Calculated properties

amorphous GaZnO_x (Ga/Zn = 2/1), O atom (bonded to 2 Ga and 2 Zn at 1.85 to 2.27 Å), quenched, defect-free, sample ID 5 by HSE06 on r2SCAN geometries (remark: such values missed their lab check; a learned potential made the glass) → NQCC C_Q for ¹⁷O -3.42 MHz